LaAl7 [Fm-3m]
functional: r2SCAN
DOS at the Fermi level: 0.63 per eV per atom

TmNi3Ga2 [P6/mmm]
functional: r2SCAN
n(Ga 4p) per atom summed over filled states: 2.5
occupied Ga 4p band center relative to the Fermi level: -3.85 eV

K2Cd(SeO3)2 [R-3m]
functional: r2SCAN
E above hull: 0.0 meV atom⁻¹
atomization energy per atom: 3.67 eV per atom
crystallographic density Dx: 4.16 g/cm³

NASICON-type sodium titanium phosphate
functional: r2SCAN
mean Bader charge on sodium atoms: 0.91 e
mean Bader charge on titanium atoms: 2.48 e
mean Bader charge on phosphorus atoms: 3.91 e
mean Bader charge on oxygen atoms: -1.47 e